DFT results

bare (100) face of W, one impact of a neutral 15 eV He atom, incident along the normal, on a line that passes 1.81 Å from W at the top and 1.89 Å from W at the top, slab at 0 K by r2SCAN molecular dynamics (remark: not checked against measurements; one trajectory, not a mean) -> relaxed depth of the He that stays (below the host's highest atom, negative above it) 8.4 Å, distance from the He that stays to the nearest W atom (after relaxing) 1.85 Å, number of the slab's bonds left broken (between the atoms that remain, after relaxing) 0.00